Computed values

With GGA-PBE, we obtain for ScYN2(010) (C2/m, monoclinic) (8.3 Å film) an electron affinity of 2.62 eV. With DFT-LDA, we obtain for Co2NiGe2 (P3m1, trigonal) a formation energy of -0.25 eV/atom. With PET-OMAD-S (machine-learned potential), we obtain for Ti2TaMo3 (Cmmm) a lowest optical phonon at the zone centre (negative if imaginary) of 56.77 cm⁻¹. With r²SCAN, we obtain for In4GaAs2Bi3(100) (I-4m2, tetragonal) (9.2 Å film) a calculated band gap of 0.20 eV. Calculations on a 2D sheet of ordered GaSe0.5S0.5 with vdW-DF (remark: doubtful) yield an ionization potential of 6.23 eV. With rev-vdW-DF2, we obtain for In3ZrHf2C6 (P2/m, monoclinic) a density of states within about 0.4 eV of the Fermi level of 0.440 states/eV per atom. With AM05, we obtain for a (001) film of CoFe (about 8 Å thick ({110} on the underlying cubic axes), with Mn for the outermost Fe) a work function of 4.58 eV. With GGA-PBEsol, we obtain for ordered TaAs0.5P0.5 (Imm2, orthorhombic) a formation energy of -0.80 eV/atom. Calculations on Nb incorporated on the Hf sublattice in ordered Hf0.2Zr0.8O2 (I4/m, tetragonal) (1 in 4) with GGA-PBEsol (remark: doubtful: it includes the strain energy of another functional's geometry) yield a substitution energy of 3.96 eV. With r2SCAN+rVV10, we obtain for the (010) surface of TiMo2 (Fmmm) (6.9 Å film) a work function of 4.79 eV. Calculations on a 2D sheet of ordered SnSe0.5S1.5 (P-3m1, trigonal) (1 layer) with PBE+D3(BJ) yield an electron effective mass of 0.36 m_e. Calculations on a neutral S interstitial in Cu2ZnSnS2Se2 (Fmm2) (32-atom cell, from the pure elements) with MACE-MPA-0 (machine-learned potential) yield a formation energy of 1.64 eV. With GGA-PBE, we obtain for anti-CdI2-type dititanium oxide(10-10) (12.9 Å film) a work function of 3.63 eV. Calculations on Si12ON15 (P1, triclinic) with GGA-PBEsol yield a largest spin moment on one atom of 0.258 μB. Calculations on D019 Mg0.25Cd0.75(0001) (P6_3/mmc, hexagonal) (10.0 Å film) with GGA-PBEsol (remark: doubtful) yield a density of states within about 0.2 eV of the Fermi level of 0.373 states/eV per atom. Calculations on a 2D sheet of PVC2 with DFT-LDA yield a calculated band gap of 0.31 eV. With r²SCAN, we obtain for the (0001) surface of hcp Ag (P63/mmc) (19.1 Å film) (remark: doubtful: it includes the strain energy of another functional's geometry) a surface energy of 0.93 J/m2. Experiment gives Ag (Fm-3m) a mean surface energy of 1.14 J/m² (crystal-vapour). With LAK, we obtain for a 2D sheet of α-lead(II) oxide (1 layer) an ionization potential of 4.72 eV. With GGA-PBE, we obtain for ordered Mg0.875Zn0.125O (C2/m, monoclinic) a lattice constant a of 19.74 Å, a lattice constant b of 3.013 Å and a lattice constant c of 5.215 Å. Calculations on Zn2Li2PAs(11-20) (R3m, rhombohedral) (6.2 Å film) with r²SCAN yield an ionization potential of 4.40 eV. With PBE0@PBE, we obtain for wurtzite aluminum antimonide(10-10) (P6_3mc, hexagonal) (11.3 Å film) an electron affinity of 3.29 eV. In experiments on AlSb (zincblende, F-43m), the electron affinity is 3.6 eV (300 K). With LAK, we obtain for the (001) face of galena (lead(II) sulfide) (Fm-3m, cubic) (5.9 Å film) an electron affinity of 2.43 eV. In the lab, PbS (Fm-3m) shows an electron affinity of 4.6 eV (300 K). With r²SCAN, we obtain for SnSi6C7 (R3m, rhombohedral) (remark: doubtful: it includes the strain energy of another functional's geometry) a formation energy of -0.11 eV/atom. With GGA-PBEsol, we obtain for rhombohedral antimony(0001) (11.0 Å film) a surface energy of 0.29 J/m2.